Calculated properties

According to optB88-vdW, tetrataenite (NiFe) (uniaxial [100] strain of +1.5%, laterally clamped) has a net spin moment of 1.6 μB/atom. Measurements on unstrained Fe0.5Ni0.5 (alloy, Fm-3m) find a saturation moment per atom of 1.56 μB (single crystal, 300 K, disordered, volume magnetization).

At the PBE+D3 level, NaAgCuF4 (Pc) shows a net spin moment of 0.1 μB/atom.